GGA-PBEsol gives the band of the antisymmetric N-H stretch of NH2 bonded to N and Ru (one mode per cell) at the reacting site after the step O-Ru(EtCp)* + N2H4 → O-Ru(NHNH2)* + EtCpH (earlier: Ru(EtCp)(dmpd) binds at O-H and loses dmpd as Hdmpd; dmpd = 2,4-dimethylpentadienyl) on (101) surface of α-cristobalite SiO2 with 4.9 Q³ silanols/nm² (A_cell = 1.6 nm²) (remark: such values missed their lab check in r2SCAN+rVV10; the product may have lower forms) a harmonic frequency ω of 3387 cm⁻¹.